Crystal  Symmetry  System  Functional  Remark  Energy of substitution [eV]
potassium sodium chloride (K2NaCl3)  P-3m1  Cd replacing Na (Cd_Na), 1 out of 4  PET-OMat-S (machine-learned potential)  -  3.0
SnGe2SiO8  C2  Sb replacing Ge (Sb_Ge), 1 out of 4  GGA-PBEsol  doubtful  2.3
indium gallium phosphide (In3GaP4)  P1  Ti replacing In (Ti_In) (site 3 of 3), 1 out of 12  r²SCAN  -  -0.2
Si3GeC4  P-43m  Li replacing Ge (Li_Ge), 1 out of 4  GGA-PBE  doubtful  4.0
tantalum niobium vanadium nitride (TaNbVN3)  R3  Bi replacing Ta (Bi_Ta), 1 out of 4  LAK  doubtful: it includes the strain energy of another functional's geometry  7.8
tungsten sulfide (WS2)  -  Cl replacing S (Cl_S) in a sheet, 1 out of 24  PET-OMat-S (machine-learned potential)  -  0.6
B19 TiPt  -  Ag replacing Pt (Ag_Pt), 1 out of 16  r²SCAN  doubtful: it includes the strain energy of another functional's geometry  2.1
HfZrWMo3 intermetallic  R3m  Re replacing Mo (Re_Mo), 1 out of 12  GGA-PBEsol  -  -0.5
ZrSeF2  P4/mmm  Ti substituting for Zr, 1 in 8  r²SCAN  -  1.4
Pd2Al3 intermetallic  C2/m  Ag replacing Pd (Ag_Pd), biaxial ε∥ = -1.5% on (11-20), doping level 1/12  GGA-PBEsol  -  1.7
C14 ZrOs2  -  W replacing Zr (W_Zr), 1 out of 12  PET-OMat-S (machine-learned potential)  -  2.3
Mg2Hg2SeS3  Fmm2  Sb substituting for S (site 1 of 2), 1 in 12  r²SCAN  -  2.7